First-principles data

We ran rev-vdW-DF2//r2SCAN+rVV10 on the reaction Ga(SCH3)2* + F* + CH3SH(g) → Ga(SCH3)3* + HF(g) at a top Ga atom (originally bonded to 5 F) on GaF3(01-12), fivefold site (2.01 nm² cell) (remark: not checked against measurements; a state may be metastable) and found that its ΔE_rxn for the ligand-uptake step is 0.40 eV.
When the reaction Zr* + pyridine(g) → Zr(py)* (py = pyridine) at a top Zr atom (originally bonded to 6 F; already out on the surface, 6.4 Å from its lattice site) on fluorinated (-111)-oriented slab of monoclinic ZrO2 with 18.0 × 10¹⁴ fluorine atoms per cm² (in a rebuilt form of the surface, 1.33 nm² cell) is calculated with RPBE//r2SCAN+rVV10 (remark: not checked against measurements; includes a rearrangement of the surface; the surface has many rebuilt forms, and lower ones may exist; the surface is metastable, as it has a lower form), the ΔE_rxn for the ligand-uptake step is -0.21 eV.